MoO2F2* + Al* -> MoO2F* + AlF* on Mo (110) was studied in harmonic transition-state theory on rev-vdW-DF2 (remark: this method missed its lab check on barriers), where its log10 of the forward rate constant in site⁻¹ s⁻¹ at 200 °C and unit coverages equals 11.3, its log10 of the forward rate constant in site⁻¹ s⁻¹ at 300 °C and unit coverages equals 11.5, its log10 of the forward rate constant in site⁻¹ s⁻¹ at 400 °C and unit coverages equals 11.6 and its base-10 logarithm of the per-site reverse rate constant in s⁻¹ at 300 °C and unit coverages equals 2.0.

Within harmonic transition-state theory on optB88-vdW//rev-vdW-DF2, the reaction AlH3(N(CH3)3)* → AlH3* + N(CH3)3* on Al/Ni-terminated NiAl(110) precovered with 12.8 Al per nm² (slab area 0.94 × 10⁻¹⁴ cm² per cell) (remark: the same calculation in rev-vdW-DF2 missed its lab check on clean surfaces' barriers; only an estimate, as no saddle converged; may be too fast, as any rise to the separated fragments isn't counted) is found to have a log10 of the forward rate coefficient in s⁻¹ at 200 °C of 9.0, a log10 of the forward rate coefficient in s⁻¹ at 300 °C of 10.0, a log10 of the forward rate coefficient in s⁻¹ at 400 °C of 10.7 and a log10 of the reaction probability per gas-surface collision at 300 °C of 0.0.

the reaction RhCp(CO)2* → Rh(CO)2* + (Cp)* on Rh(111) precovered with 1.3 (Cp) per nm² (slab area 1.57 × 10⁻¹⁴ cm² per cell) was studied in harmonic transition-state theory on r²SCAN+rVV10//rev-vdW-DF2 (remark: the same calculation in rev-vdW-DF2 missed its lab check on clean surfaces' barriers; it may split as it lands; DFT didn't follow the whole path; the slab's lower magnetic state isn't used; may be too fast, as any rise to the separated fragments isn't counted), where its log10 of the forward rate coefficient in s⁻¹ at 200 °C equals 7.5, its log10 of the forward rate coefficient in s⁻¹ at 300 °C equals 8.4 and its log10 of the forward rate coefficient in s⁻¹ at 400 °C equals 9.0.

the decomposition of surface-bound RuHCl3 to surface-bound RuCl3 and hydrogen adatom on Ru(0001) was studied in harmonic transition-state theory on rev-vdW-DF2 (remark: this method missed its lab check on barriers), where its log10 of the forward rate coefficient in s⁻¹ at 200 °C equals 9.5, its log10 of the forward rate coefficient in s⁻¹ at 300 °C equals 10.3, its log10 of the forward rate coefficient in s⁻¹ at 400 °C equals 10.9 and its base-10 logarithm of the per-site reverse rate constant in s⁻¹ at 300 °C and unit coverages equals 11.0.